DFT results

Task: estimate the HISS result for V_O+2H near the interface of a-SiO2 on a-InGaZnO4 (model 2) (a-InGaZnO4 side of interface 2, d = 0.5 Å) (remark: one site in one model; shallow levels aren't counted; the passivant doesn't stay bonded at the defect; a nearby site is lower; a lower state of another sort isn't counted; includes a wider rearrangement of the stack).
Answer: equilibrium trap charge state with EF at Ev of a-InGaZnO4 4 e and q(EF = E_CBM), a-InGaZnO4 2 e